Computed values

monoclinic ZrO$_2$, substitutional La impurity at the Zr site next to a substitutional Cl impurity at the O site ($\mathrm{La_{Zr}}$–$\mathrm{Cl_{O}}$), charge +1, spin 1/2, on the O site with 3 Zr at a mean 2.09 Å, about C1 symmetry, nucleus: Zr with 6 O at 2.03 to 2.32 Å and 1 Cl at 2.49 Å, 2.32 Å from the atom with the most spin | DFT-HSE06 (remark: this charge is never the stable one) | quadrupole coupling eQVzz/h of ⁹¹Zr: 63.3 MHz | field-gradient asymmetry η: 0.82 | net spin on the atom (in its Voronoi cell): -0.008 electrons | net s spin on the atom (in its PAW sphere): -0.001 electrons | net d spin on the atom (in its PAW sphere): -0.005 electrons